DFT results

With HSE06 on r2SCAN geometries, we obtain for an In atom (with a share of the trapped electrons; neighbours O at 2.11, 2.20, 2.24 and 2.31 Å; nearest metal In at 2.71 Å; 4.65 Å from the defect) at an O vacancy holding one H (charge -1; as H on metal; the missing O was bonded to 2 In and 2 Ga; nearest metals Ga at 2.0 Å, In at 2.2 Å, In at 2.4 Å, Ga at 2.5 Å and Ga at 3.3 Å) in amorphous indium gallium oxide with an atomic In:Ga ratio of 3:1 (remark: such values missed their lab check, which had only other elements; a learned potential made the glass; it may ionize in a larger cell; metals trap two of the electrons, and in HSE06 such forms are almost never as stable as charge +1; includes a lasting rearrangement of the glass) a QCC C_Q for In-115 of -338 MHz and an electric field gradient asymmetry parameter of 0.24.
With rev-vdW-DF2, we obtain for the reaction Al(iPr-amd)(CH3)* → Al(CH3)* + iPr-amd* on Cu(111) (iPr-amd: N,N'-diisopropylacetamidinate) (remark: this method puts whole depositions too far uphill) a reaction energy relative to isolated adsorbed species, without coadsorbate interactions of 1.07 eV.
Calculations on conversion of the ring species cyclo[C(CHC)CHCCHCHCH]* to cyclo[C(CHC)CCCHCHCH]* with release of H* onto Ru(0001) with optB88-vdW//rev-vdW-DF2 (remark: not checked against measurements) yield a reaction energy relative to isolated adsorbed species, without coadsorbate interactions of 0.12 eV.
Calculations on SnO2 (P42/mnm) with Nb on 2.08% of the Sn sites (5.7×10²⁰ cm⁻³) (periodic array of neutral dopants, at the undoped r2SCAN lattice) with r²SCAN (remark: the same calculation in HSE06 missed its lab check; dopant states pin the Fermi level, so the carrier count is an estimate) yield a SOC-induced change in the optical effective mass (undoped host, rigid-band approximation, same electron concentration) of 0.0 %.
With HSE06 ΔSCF on r2SCAN geometries, we obtain for Si on Hf's site next to a vacancy of O in HfZrO4 [Pc] (polar orthorhombic phase, Hf and Zr in alternate (001) planes, charge 0, on the O site with 2 Hf at 2.04 to 2.13 Å and 1 Zr at 2.17 Å, atom: Si with 3 O at 1.69 to 1.84 Å and 1 Hf at 2.92 Å, part of the defect) (remark: such values missed their lab check; the frozen core may make Si's shifts 10 to 20% too large) a Si 2p binding energy minus that of silicon substituting for hafnium in charge state 0 of -1.48 eV.
Calculations on a Li-on-C substitution (LiC) in 4H-silicon carbide (2a site, CN = 4 (Si), d$_{avg}$ = 1.89 Å) with r²SCAN (remark: this charge state isn't settled) yield a Q$_{Bader}$(Li), q = +1 of 0.80 e.
With optB88-vdW//rev-vdW-DF2, we obtain for CH$_3$NHCHCH$_2$/Rh(111) (remark: the same calculation in rev-vdW-DF2 missed its lab check on binding energies) an adsorption free energy in the harmonic approximation at 200 °C and 10 Pa of -0.55 eV, an adsorption free energy in the harmonic approximation at 300 °C and 10 Pa of -0.26 eV and an adsorption free energy in the harmonic approximation at 400 °C and 10 Pa of 0.02 eV.
Calculations on gaseous GeMe(OMe)2 (name: dimethoxo(methyl)germanium) with PBE0-D3(BJ)//ωB97X-D3(BJ) (remark: not checked against measurements) yield a vertical ionization energy of 7.80 eV, an AIE of 6.61 eV, a VEA of 1.08 eV, an EA_ad of 1.89 eV and a VDE (anion) of 2.51 eV.
Calculations on thermal ALD of Ir on Ir(111) from Ir(CH2CHCHCH2)Cp, then CH3CH2I, then H2 (doses: 10 Pa for 2 s then 100 Pa for 10 s then 100 Pa for 10 s, with 5 s purges) with a mean-field microkinetic model on r2SCAN+rVV10//rev-vdW-DF2 (worse than guessing on published processes) (remark: this model missed its lab check; the model has no sink for the precursor's carbon, so any that stays limits growth; no growth of Ir; that may be false, as this functional puts deposition too far uphill) yield a net Ir GPC at 100 °C of 0.0074 atoms/nm².
With ωB97M-V//ωB97X-D3(BJ), we obtain for the gas-phase dissociative electron attachment e⁻ + SiH3(OSiMe3) → SiH2(OSiMe3)⁻ + H (remark: not checked against measurements) a thermodynamic threshold (T = 0 K) of 2.56 eV.
Calculations on Hf$_{0.5}$Zr$_{0.5}$O$_2$:Ba (Pca2₁, 6.25% cation-site substitution, 3.12% of O sites vacant for charge balance) (single-domain (001) epitaxial film at +2% in-plane biaxial strain, single Hf$_{15}$Zr$_{15}$Ba$_2$O$_{62}$ SQS, 1 ∥ long axis, 3 ∥ polarization defined relative to the fluorite phase) with r2SCAN+rVV10 (remark: not checked against measurements) yield a piezoelectric constant e$_{33}$ of -2.16 C/m2, a piezoelectric constant e$_{31}$ of -2.97 C/m2, a piezoelectric constant e$_{32}$ of -2.49 C/m2, a piezoelectric constant e$_{15}$ of -0.70 C/m2 and a piezoelectric constant e$_{24}$ of 0.25 C/m2.
Calculations on an isolated pair of neutral Be and Ga atoms (lowest electronic state found, relative to the separate atoms) with scalar-relativistic r2SCAN (remark: not checked against measurements) yield an energy relative to the separated atoms at R = 0.1 Å of 8753.8 eV, an energy relative to the separated atoms at R = 0.125 Å of 6090.0 eV, an energy relative to the separated atoms at R = 0.15 Å of 4421.3 eV, an energy relative to the separated atoms at R = 0.2 Å of 2516.2 eV, an energy relative to the separated atoms at R = 0.25 Å of 1547.8 eV and an energy relative to the separated atoms at R = 0.3 Å of 1018.1 eV.
With CCSD(T)//ωB97X-D3(BJ), we obtain for the gas-phase dissociative ionization e⁻ + GaH3(NHMe2) → GaH2(NHMe2)⁺ + H + 2 e⁻ (remark: not checked against measurements) a thermodynamic threshold (T = 0 K) of 8.94 eV.
Calculations on the Σ17(223)[1$\bar{1}$0] STGB in bcc Nb with r²SCAN yield a largest cavity radius, center to nearest nucleus of 2.12 angstrom.
With scalar-relativistic Hartree-Fock, we obtain for an isolated neutral Rh–Pd atom pair (lowest potential curve found, separated-atom asymptote set to zero) (remark: not checked against measurements) an energy relative to the separated atoms at R = 1.4 Å of 34.66 eV, an energy relative to the separated atoms at R = 1.5 Å of 22.98 eV, an energy relative to the separated atoms at R = 1.6 Å of 15.30 eV, an energy relative to the separated atoms at R = 1.8 Å of 6.655 eV, an energy relative to the separated atoms at R = 2 Å of 3.047 eV and an energy relative to the separated atoms at R = 2.2 Å of 1.102 eV.
With r2SCAN+rVV10, we obtain for La-for-Zr substitution at the (100)-plane 180° ferroelectric domain wall in o-phase (Pca2_1) ZrO$_2$ (with the tetragonal pattern reversed and the polar layers in register, charge -1, defect at (0, 0, 0) of the non-polar parent's cell, one defect per 51 Å² of wall) a shortest La bond length at the most stable site at the domain wall of 2.23 angstrom, a QTAIM (Bader) net charge of La at its lowest-energy position at the domain wall of 2.14 e, a shortest lanthanum bond in the energetically preferred domain of 2.22 angstrom and a Q$_B$(La), lower-energy domain of 2.14 e.
With ωB97X-D3(BJ), we obtain for gaseous WClBr2 (name: dibromochlorotungsten) a ZPE of 0.075 eV.
Calculations on adsorbed SiH$_4$ on the hydroxylated (001) surface of monoclinic HfO$_2$, with 7.6 bridging OH groups per nm² (molecular adsorption, coverage 0.95 nm⁻²) with RPA+rSE@PBEsol//r2SCAN+rVV10 (remark: not checked against measurements) yield an adsorption energy (negative if bound) of -0.32 eV.
Calculations on CH$_2$NH on the Ni/Si-terminated NiSi(010) surface (b < a < c setting) with detailed balance with unit sticking on optB88-vdW//rev-vdW-DF2 (remark: the same calculation in rev-vdW-DF2 missed its lab check on binding energies) yield a log10 of the desorption rate constant in s⁻¹ at 200 °C of -7.0, a log10 of the desorption rate constant in s⁻¹ at 300 °C of -2.7 and a log10 of the desorption rate constant in s⁻¹ at 400 °C of 0.3.
Calculations on the gas-phase reaction Ru(acac)3 → Ru(acac)2(CH3) + CH3C(O)CHCO (acac: acetylacetonate) with transition-state theory on ωB97M-V with Lindemann falloff (remark: this method missed its lab check on main-group rates; a bond opens before this saddle, over an unknown barrier) yield an upper-limit log10 k (k in s⁻¹) at 300 °C with 100 Pa of N$_2$ as bath gas of -9.1.
Calculations on gaseous Zr(C14H24N)(C7H7) (C14H24N has SMILES Cc1c(C(C)(C)C)[n-]c(C(C)(C)C)c1C, C7H7 has SMILES C1=CC=C[CH-]C=C1) (from the crystal with space group P212121, 4 formula units per primitive cell) with r2SCAN on an unrelaxed geometry taken from a crystal yield an energy of the S = 1 state relative to the S = 0 state of 193 kJ/mol.
Calculations on the reaction As-As + H2O → As-OH + H-As of one molecule with one As-As bond in amorphous As2Se3 (at one 2.55 Å bond picked as typical, with the attacked As bonded to 2 Se and 1 As, and the leaving As to 2 Se and 1 As at angles of 101° and 103° to the bond) with PBE0-D3(BJ) on r2SCAN+rVV10 geometries (remark: barely checked against measurements; a learned potential made the glass; probably about 0.2 eV too low, to judge by coupled cluster on molecules; the attacked bond doesn't fully break) yield a relative TS energy ΔE$_{TS}$ (w.r.t. the gas-phase reactant and guest-free glass) of 2.09 eV and an activation barrier ΔE‡ referenced to the molecule's most stable precursor state at the bond of 2.69 eV.
Calculations on the band of the Si-H stretch of SiH3 bonded to Si (the lower in wavenumber of 2 such; one mode per cell) at the reacting site after the step Si2H6(g) → Si2H5* + H* (at the two atoms of one dimer (bare Si and bare C)) on clean Si(001)-2×1 (2.4 nm² cell) with rev-vdW-DF2 (remark: the product may have lower forms) yield a ν̃_harm of 2005 cm^-1.
With HSE06 on r2SCAN geometries, we obtain for an O atom (bonded to 2 In and 2 Ga; 3.21 Å from the defect) at an O vacancy holding two H (charge +2; as one H on metal and a hydroxyl; the missing O was bonded to 2 In, 1 Ga and 1 Zn; nearest metals Ga at 2.0 Å, In at 2.2 Å, Zn at 2.5 Å, In at 2.5 Å and Zn at 3.2 Å) in amorphous form of InGaZnO$_4$ (remark: such values missed their lab check; a learned potential made the glass) a ¹⁷O quadrupolar coupling constant C_Q of 3.98 MHz.